Calculated properties

Calculations on ReScMgN4 [Cmcm, No. 63] with r²SCAN yield an E_f of -0.93 eV atom⁻¹.

Calculations on Tl2MoO6 [I41/acd] with r²SCAN yield an E_f of -1.31 eV atom⁻¹.